Computed values

When Ac2ZnFeO6 [C2/m] is calculated with r2SCAN+U, the Fe spin moment magnitude (with SOC) is 3.59 μB and the net spin magnetisation including spin-orbit coupling is 4.00 μB per formula unit.

We ran r2SCAN+U on Cd2NpMoO8 [Cmmm, No. 65] and found that its Np spin moment magnitude (with SOC) is 0.87 μB.

When CrCo2Ir [Amm2, No. 38] is calculated with r²SCAN, the Ir spin moment magnitude (with SOC) is 0.47 μB and the net spin magnetisation including spin-orbit coupling is 0.94 μB per formula unit.

When Bi4CoS7 [C2/m, No. 12] is calculated with r²SCAN, the Co spin moment magnitude (with SOC) is 2.45 μB.

We ran r2SCAN+rVV10 on Fr5PdO2Se [P4/mmm, No. 123] and found that its Pd spin moment magnitude (with SOC) is 0.40 μB, its O spin moment magnitude (with SOC) is 0.25 μB and its net spin magnetisation including spin-orbit coupling is 0.98 μB per formula unit.

We ran r²SCAN on Mg4PuN5 [I4/m, No. 87] and found that its Pu spin moment magnitude (with SOC) is 1.14 μB.

When CsCrPuCl6 [C2, No. 5] is calculated with r2SCAN+U+rVV10, the Cr spin moment magnitude (with SOC) is 3.44 μB and the Pu spin moment magnitude (with SOC) is 4.52 μB.

We ran r²SCAN on MoMn4Ir [F-43m] and found that its Mn spin moment magnitude (with SOC) is 2.37 μB.

When Bi2Cu5B4O14 [P-1, No. 2] is calculated with r2SCAN+U, the Cu spin moment magnitude (with SOC) is 0.70 μB and the net spin magnetisation including spin-orbit coupling is 1.00 μB per formula unit.

When Ti6FeIr [I4/mmm, No. 139] is calculated with r²SCAN, the Fe spin moment magnitude (with SOC) is 1.77 μB.

We ran r²SCAN on TaCrPt14 [P4/mmm] and found that its Cr spin moment magnitude (with SOC) is 3.03 μB.

When CuHfF6 [C2/m] is calculated with r2SCAN+U, the Cu spin moment magnitude (with SOC) is 0.84 μB.

We ran r²SCAN on La6Si2Bi [Immm, No. 71] and found that its La spin moment magnitude (with SOC) is 0.18 μB and its net spin magnetisation including spin-orbit coupling is 2.46 μB per formula unit.

We ran r2SCAN+rVV10 on AgTeO4 [P2/m, No. 10] and found that its Ag spin moment magnitude (with SOC) is 0.44 μB.

When PaGeSe3 [Pmc21, No. 26] is calculated with r2SCAN+rVV10, the Pa spin moment magnitude (with SOC) is 0.65 μB.

When TlNpSnCl6 [P-31c] is calculated with r2SCAN+U, the Np spin moment magnitude (with SOC) is 3.58 μB and the net spin magnetisation including spin-orbit coupling is 3.88 μB per formula unit.